First-principles data

Crystal, Symmetry, Functional, Density ρ [g cm⁻³], Formation energy ΔEcp relative to the most competing phases [meV per atom], Crystal binding energy relative to isolated atoms [eV per atom]
TlSnI3, Cmcm, r²SCAN+rVV10, 5.93, -5, 2.65